1. RuFeP<sub>2</sub> in No. 11: PET-OMat-S (machine-learned potential) E<sub>form</sub> -0.6 eV/atom
2. La<sub>2</sub>Ru<sub>3</sub>CoAl<sub>4</sub> in No. 115: DFT (r2SCAN) E<sub>form</sub> -0.4 eV/atom
3. TaCoAg<sub>2</sub>Al<sub>4</sub> in No. 123: DFT (r2SCAN) (remark: doubtful: it includes the strain energy of another functional's geometry) E<sub>form</sub> -0.1 eV/atom
4. Ru<sub>3</sub>Ni<sub>3</sub>GeSi<sub>5</sub> in No. 99: SCAN (remark: doubtful: it includes the strain energy of another functional's geometry) E<sub>form</sub> -0.4 eV/atom
5. Ba2LaRuO6 in P-1: DFT (r2SCAN) E<sub>form</sub> -2.7 eV/atom
6. Ti<sub>3</sub>Rh<sub>6</sub>In<sub>2</sub>Sn in No. 71: DFT-PBEsol E<sub>form</sub> -0.7 eV/atom
7. AuIn3P2Te2 in P-4m2: SevenNet-l3i5 (machine-learned potential) E<sub>form</sub> -0.2 eV/atom
8. V<sub>2</sub>CS in No. 194: r2SCAN+SOC (remark: doubtful: it includes the strain energy of another functional's geometry) E<sub>form</sub> -0.9 eV/atom
9. Cu2B2SSe3 in P1: hybrid DFT (HSE06) E<sub>form</sub> -0.3 eV/atom
10. TaNb<sub>2</sub>MoC<sub>4</sub> in No. 2, P-1-ordered: r2SCAN+SOC (remark: doubtful: it includes the strain energy of another functional's geometry) E<sub>form</sub> -0.5 eV/atom
11. MoPd in No. 51: MS2 (remark: doubtful: it includes the strain energy of another functional's geometry) E<sub>form</sub> 0.0 eV/atom
12. LiIrSn2 in Cmcm: DFT (r2SCAN) E<sub>form</sub> -0.4 eV/atom
13. Ba<sub>2</sub>AgPd<sub>3</sub>Zn<sub>4</sub> in No. 21: OFR2 (remark: doubtful: it includes the strain energy of another functional's geometry) E<sub>form</sub> -0.4 eV/atom
14. Ta<sub>2</sub>MnRu in No. 123: DFT (LDA) (remark: doubtful: it includes the strain energy of another functional's geometry) E<sub>form</sub> -0.3 eV/atom
15. PdIn<sub>3</sub>Bi<sub>3</sub> in No. 107: SCAN (remark: doubtful: it includes the strain energy of another functional's geometry) E<sub>form</sub> 0.0 eV/atom
16. Ti4ZrSiN2 in P-6m2: PET-OMat-S (machine-learned potential) E<sub>form</sub> -1.1 eV/atom
17. CaCu<sub>4</sub>P<sub>2</sub> in No. 166: DFT (r2SCAN) E<sub>form</sub> -0.5 eV/atom
18. SrPb<sub>4</sub>O<sub>5</sub> in No. 12: BEEF-vdW (remark: doubtful: it includes the strain energy of another functional's geometry) E<sub>form</sub> -1.4 eV/atom
19. Y2ZrN3 in P-3m1: LAK (remark: doubtful: it includes the strain energy of another functional's geometry) E<sub>form</sub> -1.9 eV/atom
20. Ta<sub>6</sub>Sn<sub>2</sub>As in No. 189: PET-MAD-S 1.6 (machine-learned potential) E<sub>form</sub> -0.1 eV/atom
21. CrCoCuIn in No. 129: r2SCAN-L (remark: doubtful: it includes the strain energy of another functional's geometry) E<sub>form</sub> 0.2 eV/atom
22. Hg2Mg2SeTe3 in P3m1: MACE-MPA-0 (machine-learned potential) E<sub>form</sub> -0.5 eV/atom
23. AuSnBi in No. 107: PET-OMat-S (machine-learned potential) (remark: doubtful: it includes the strain energy of another functional's geometry) E<sub>form</sub> 0.0 eV/atom
24. ordered LuTe<sub>0.5</sub>S<sub>0.5</sub> in No. 160: SCAN+rVV10 E<sub>form</sub> -1.7 eV/atom
25. PtHg<sub>4</sub>Cu<sub>3</sub> in No. 47: DFT-PBEsol E<sub>form</sub> 0.1 eV/atom
26. NaTbO2 in Imma: SevenNet-0 (machine-learned potential) E<sub>form</sub> -2.7 eV/atom
27. TaNb<sub>5</sub>Mo<sub>6</sub> in No. 71: DFT-PBEsol E<sub>form</sub> -0.1 eV/atom
28. TlFeF6 in R-3: DFT-PBEsol E<sub>form</sub> -1.9 eV/atom
29. NiAgCuAl<sub>5</sub> in No. 156: OFR2 E<sub>form</sub> -0.2 eV/atom
30. Ga4CO4 in Cmc21: SevenNet-l3i5 (machine-learned potential) E<sub>form</sub> -1.3 eV/atom
31. In2AlTe4 in I-4: DFT-PBEsol E<sub>form</sub> -0.2 eV/atom
32. PuS in P63/mmc, started as NiAs type: SevenNet-0 (machine-learned potential) (remark: doubtful: it relaxed to a cell whose proportions differ from the given one's by over 8%) E<sub>form</sub> -1.8 eV/atom [measured: PuS (Fm-3m): formation enthalpy = -105 kcal/mol (298 K)]